r2SCAN+SOC run on Cs2BiF6 [P-3m1], (10-10) surface, 11.2 Å film (remark: doubtful: it includes the strain energy of another functional's geometry) finished: surface energy per unit area = 0.2 J m⁻²